First-principles data

At the HSE06 on r²SCAN geometries level, an O atom (bonded to 2 Ga and 2 Zn at 1.87 to 2.06 Å) in amorphous InGaZnO₄ (a-InGaZnO₄) (no defects, quench #8) (remark: such values missed their lab check; a learned potential made the glass; the sign means little, as η is near 1) shows a ¹⁷O quadrupolar coupling constant C_Q of -2.71 MHz.